Calculated properties

Crystal	Symmetry	Case	Theory	Remark	Result
an isolated pair of neutral Al and Cl atoms	-	lowest electronic state found, classical scattering by the repulsive part of the potential, by centre-of-mass energy	scalar-relativistic ωB97M-V	not checked against measurements	momentum-transfer cross section (at 100 eV) 3.03 Å²; momentum-transfer cross section (at 300 eV) 1.58 Å²; momentum-transfer cross section (at 1000 eV) 0.718 Å²; momentum-transfer cross section (at 3000 eV) 0.293 Å²
amorphous In-Zn oxide (In:Zn = 1:3)	-	metal with a share of the trapped electrons at an O vacancy holding one H (charge -1; with two electrons trapped on metals)	HSE06 ΔSCF on r2SCAN geometries	not checked against measurements; a learned potential made the glass; most sites may ionize in a larger cell; some sites include a lasting rearrangement of the glass; most sites are probably less stable than at charge +1	scatter (1σ) of the core-level In 3d binding-energy shift (over 5 sites where that is In) 0.27 eV; scatter (1σ) of the core-level Zn 2p binding-energy shift (over 10 sites where that is Zn) 0.33 eV
gas-phase reaction Sn(iPr)(NMe2)3 + NH3 → Sn(iPr)(NH2)(NMe2)2 + HNMe2	-	-	CCSD(T)//PBE0-D3(BJ)	not checked against measurements; the barrier from the reactants' complex may be much higher	activation enthalpy at 298 K (one step, from separated reactants) 48.7 kJ/mol
short-circuited metal-insulator-metal stack (metal: Cu(111), insulator: wurtzite Al0.67Sc0.33N(0001))	-	8 cation layers, cation-ordered alloy with the minority species in zigzag chains, face-centered cubic Cu strained into lattice match with the film, sharp-interface monodomain model, layers indexed from the interface at the tail of P	r2SCAN+rVV10	not checked against measurements	mean cation Bader charge in cation plane 7 2.24 e; mean cation Bader charge in cation plane 8 2.15 e
gaseous SiCl(OMe)3⁺	-	doublet, cation of: chlorotrimethoxysilane	ωB97X-D3(BJ)	-	Hirshfeld charge on the Si atom 0.57 e; Hirshfeld charge on the Cl atom 0.00 e; least positive Hirshfeld charge on one methoxo ligand -0.01 e; most positive Hirshfeld charge on one methoxo ligand 0.40 e; Hirshfeld spin population on the Si atom 0.01; Hirshfeld spin population on the Cl atom 0.01
gas-phase silyl-transfer TS leading from the reactants GeCl4 and Si2H6 to the products GeCl3SiH3 and SiH3Cl	-	on the singlet surface	ωB97X-D3(BJ)	-	Si-Cl distance (forming bond) 2.51 Å; Si-Cl Mayer bond order (forming bond) 0.47
zinc-blende SiGe	-	pair made of P on the Ge site and a Si vacancy defect (P(Ge)–Vac(Si)), an ordered alloy, charge -1, spin 1, about C3v symmetry, nucleus: Si with 4 Ge at 2.40 Å, 6.17 Å from the atom with the most spin, mean of 3 alike	PBEsol on HSE06 geometries	the ground state is unsure; the isotropic part lacks core polarization	isotropic ²⁹Si hyperfine coupling a -5.11 MHz; axial ²⁹Si hyperfine coupling b (A∥ = a + 2b) -0.59 MHz
hexagonal WC	-	(0001) single crystal, in-plane transport perpendicular to [11-20], fully diffuse surface scattering (p = 0)	r2SCAN + a Boltzmann size-effect model	not checked against measurements; its bulk resistivity comes from a calculation that missed its lab check	thin-film resistivity at 295 K (5 nm thick) 25.6 μΩ cm; thin-film resistivity at 295 K (10 nm thick) 20.1 μΩ cm; thin-film resistivity at 295 K (20 nm thick) 16.7 μΩ cm
gas-phase reaction Si(CH3)3(NHSi(CH3)3) + SiH3OH → Si(CH3)3(OSiH3) + Si(CH3)3(NH2)	-	second reactant: a molecular model of a lone silanol, in its smallest model; surface modeled: silica	ωB97M-V//ωB97X-D3(BJ)	-	Eckart tunneling factor at the highest transition state (100 °C) 1; Eckart tunneling factor at the highest transition state (200 °C) 1; Eckart tunneling factor at the highest transition state (300 °C) 1; Eckart tunneling factor at the highest transition state (400 °C) 1
Al0.25Ga0.75N coherently grown on (0001)-oriented GaN	-	N atom (bonded to 1 H at 1.00 Å and 3 Ga at 1.95 Å; bonded to the added H; 6.4 Å into the GaN from the interface at the N face (000-1) of GaN) at interstitial H (charge +1; 5.4 Å into the GaN from the interface at the N face (000-1) of GaN) in a stack	PBEsol ΔSCF on HSE06 geometries	atoms' shifts narrowly missed their lab check; one small model of the interface; the alloy is an ordered stand-in	core-level N 1s binding-energy shift (relative to the same atom without the defect) 1.08 eV; initial-state part of the N 1s shift (relative to the same atom without the defect) 0.71 eV; final-state (screening) part of the N 1s shift (relative to the same atom without the defect) 0.37 eV
surface-bound (CH3)3CNH on silicon-terminated Mo3Si(110)	-	-	rev-vdW-DF2	-	net Bader charge on the adsorbate -0.69 e; work function change on adsorption (one adsorbate per 1.35 nm²) -0.52 eV; highest harmonic wavenumber of the adsorbate 3278 cm-1
bare TiN(100) against amorphous Al2O3 terminated by 7.2 OH per nm²	-	initial uptake of bis(cyclopentadienyl)dihydridomolybdenum after the inhibitor bis(dimethylamino)dimethylsilane (100 Pa; a layer with a one-molecule gap in each cell wherever it stays), at 10 Pa precursor	transition-state theory on optB88-vdW//r2SCAN+rVV10 (no better than guessing on published processes)	r2SCAN+rVV10 missed its lab check on sticking probabilities; first steps on ideal surfaces, not a film's selectivity; one patch of a glass that a learned potential made; the limits are for a further step that takes 1 s or no time; the slab has a lower form; this approach missed its lab check on selectivity; uptake on TiN(100) may be too high	lower limit of log10 of the uptake rate on TiN(100) over that on Al2O3 (150 °C) 0.0; upper limit of log10 of the uptake rate on TiN(100) over that on Al2O3 (150 °C) 12.2
monoclinic β-Ga2O3 (C2/m) with 2.5% of the Ga atoms replaced by Ce (9.5×10²⁰ cm⁻³)	-	ordered array of neutral impurities, 6 nearest-neighbor O, pure host's r2SCAN lattice, spin-orbit coupling neglected	TASK on r2SCAN geometries	not checked against measurements; dopant states pin the Fermi level, so the carrier count is an estimate; the valence band edge is ill-defined	mean energy of the minority-spin Ce f level in the conduction band (above the valence band edge) 6.43 eV; bottom of the minority-spin Ce f level in the conduction band (above the valence band edge) 6.16 eV; top of the minority-spin Ce f level in the conduction band (above the valence band edge) 6.84 eV; filling of the minority-spin Ce f level in the conduction band 0.0 %; share on Ce of the minority-spin Ce f level in the conduction band 87 %
4H-SiC	-	Te on the C site (Te(C)), polytype 4H, cubic (k) C site, charge state +2, N_def = 1E20 cm^-3, direction-averaged, carrier scattering of phonons omitted	r2SCAN + T-matrix and Boltzmann transport	this method missed its lab check on dopants that give free carriers; the defect's scattering is probably a little low	lattice thermal conductivity at 200 K 204 W/(m K); lattice thermal conductivity at 400 K 110 W/(m K); lattice thermal conductivity at 600 K 79.6 W/(m K)
α-Al2O3	R-3c	As on O's site, charge +5, As relaxed off the site, like an interstitial beside a vacancy, no free-carrier scattering, averaged over directions	PBEsol (partly with r2SCAN force constants) + T-matrix and Boltzmann transport	the same calculation in r2SCAN missed its lab check on dopants that give free carriers; the defect's scattering is probably a little low; rough, as an atom is too loosely held to be harmonic	lattice thermal conductivity at 300 K (1e17 defects/cm³) 36.4 W/(m K); lattice thermal conductivity at 300 K (1e18 defects/cm³) 35.9 W/(m K); lattice thermal conductivity at 300 K (1e19 defects/cm³) 32.1 W/(m K); lattice thermal conductivity at 300 K (1e20 defects/cm³) 18.9 W/(m K)
defective CaTiO3 in the perovskite structure with 1 Ca vacancy and 2 Ti-site Ta per 8 f.u.	-	zero-stress geometry in P1, lowest-energy atomic arrangement found, axes chosen so that apc ≤ bpc ≤ cpc	GGA-PBEsol	not checked against measurements; includes local shifts around the defects	mean polar displacement of Ti along a 0.023 Å; mean polar displacement of Ti along b 0.018 Å; mean polar displacement of Ti along c 0.090 Å
polar o-HfO2 with 6.25% of the cations replaced by C	-	fully relaxed, one Hf30C2O64 SQS, lowest unconstrained polarization switching pathway found for 32 f.u.	HSE06 on r2SCAN+rVV10 geometries	-	calculated band gap (at the transition state) 4.76 eV
non-crystalline Si3N4 with 4.3 surface NH2 and 4.3 surface NH per square nanometer	-	reaction [C2H3O2]* + HfCp(NMe2)3 → NMe2* + [C2H3O2]Hf(C5H5)(NMe2)2 (HfCp(NMe2)3 = (cyclopentadienyl)tris(dimethylamido)hafnium) at a full inhibitor layer of acetic acid (bound by AcOH + NH2* → C2H3O2* + NH3; 4.3 per nm²), less one molecule per cell,, lateral cell area: 1.16 nm²	r2SCAN+rVV10	not checked against measurements; from a constrained structure, not a true saddle; its edge-sharing tetrahedra may be unusually reactive; one patch of a glass that a learned potential made; the slab has a lower form	transition-state energy (relative to the separated reactants) 0.72 eV; activation barrier (from the adsorbed state) 1.65 eV
gaseous MoCp(CO)(NO)⁻	-	anion of: carbonyl(cyclopentadienyl)(nitrosyl)molybdenum	ωB97M-V//ωB97X-D3(BJ)	-	ground-state spin multiplicity 2
bare CoSi2(111), ending in a Si-Co-Si trilayer	-	Si atom (in Cl5Si2; bonded to 3 Cl and Si) of reacted Si2Cl6 (split into Cl5Si2 (on Co) and Cl (on Co and Si)), coverage 0.91 per nm²	PBEsol ΔSCF on r2SCAN+rVV10 geometries	its lab check passed, but had no case like this; other products may be lower	core-level Si 2p3/2 binding energy (from the Fermi level, calibrated to one measured line) 101.61 eV; core-level Si 2p3/2 binding-energy shift (relative to the substrate's own line) 2.04 eV
hydroxylated m-ZrO2(-111) slab with 4.5 bridge-bonded OH per nm² of surface	-	surface O atom (bonded to 3 Zr, and to Zr of the adsorbate; 0.9 Å below the adsorbate-free surface's top heavy atom) beside the adsorbed product of the step O-Zr(C5H5)(NMe2)2* + H2O → O-Zr(C5H5)(NMe2)(OH)* + HNMe2 (earlier: ZrCp(NMe2)3 binds at O-H and loses NMe2 as HNMe2), 0.75 nm⁻² coverage	PBEsol ΔSCF on r2SCAN+rVV10 geometries	its lab check passed, but had no case like this; the product may have lower forms	core-level O 1s binding energy (from the vacuum level of the adsorbate-free surface, calibrated to one measured line) 534.78 eV; core-level O 1s binding-energy shift (relative to the substrate's own line) -0.05 eV
InGaZnO4	#10	Cr on the Ga site (Cr(Ga)), row-ordered Ga/Zn, charge state +2, S = 1/2, approximate Cs symmetry	HSE	-	net spin on all the Cr atoms 1.04 electrons; net spin on all the Ga atoms 0.00 electrons; net spin on all the In atoms 0.01 electrons; net spin on all the O atoms -0.05 electrons; net spin on all the Zn atoms 0.00 electrons
reaction Ti(CH3)2Cp2* → Ti(cyclo[CCHCHCHCH])(CH3)2(Cp)* + H* on Si-terminated C54-TiSi2(111) precovered with 17.6 Ti per nm²	-	simulation cell of 1.82 nm² in the surface plane	harmonic transition-state theory on optB88-vdW//rev-vdW-DF2	the same calculation in rev-vdW-DF2 missed its lab check on clean surfaces' barriers; the program warned about an electronic state; it may split as it lands; the barrier may be too low, as DFT didn't follow the whole path; may be too fast, as any rise to the separated fragments isn't counted	log10 of the forward rate constant in s⁻¹ (200 °C) 13.0; log10 of the forward rate constant in s⁻¹ (300 °C) 13.1; log10 of the forward rate constant in s⁻¹ (400 °C) 13.1
WS2 (2H polytype, P63/mmc) containing 5.7×10²⁰ Cl atoms per cm³ on 1.56% of its S lattice sites	-	bulk layered crystal, periodic array of neutral dopants, at the undoped r2SCAN+rVV10 lattice, site symmetry 3m	r2SCAN+rVV10	not checked against measurements	mean nearest-neighbor distance of Cl 2.509 Å; displacement of Cl from the lattice site 0.11 Å; mean nearest-neighbor distance of the replaced atom in the undoped host 2.409 Å